{"formula": "Pt₃Te₂ (0001) surface", "sg": "R32, no. 155", "case": "10.6 Å film", "xc": "r2SCAN+SOC", "E_vac − EF [eV]": 5.18}
{"formula": "Cs₂Ba₃Cu₂Sb₂S₁₀", "sg": "P1̄, no. 2", "case": "Te dopant on a S site (site 1 of 5), 1 in 20", "xc": "MS-B86bl", "remark": "doubtful: it includes the strain energy of another functional's geometry", "substitution energy [eV]": 0.53}
{"formula": "ScCrO₄", "sg": "I4₁/amd, no. 141", "case": "W dopant on a Cr site, 1 in 6", "xc": "r2SCAN meta-GGA", "N(E) within ~0.4 eV of EF [states/eV per atom]": 0.256, "spin polarisation near the Fermi level [%]": 99.92, "total magnetic moment per cell [μB]": 6, "largest local magnetic moment (spin contribution) [μB]": 1.175}
{"formula": "NbRh", "sg": "P21/m", "xc": "r2SCAN meta-GGA", "lattice constant a [Å]": 2.823, "lattice parameter b [Å]": 4.606, "length of lattice vector c [Å]": 4.906, "D_calc [g/cm3]": 10.27, "average nearest-neighbor distance [Å]": 2.612, "β (conventional cell) [degrees]": 96.65}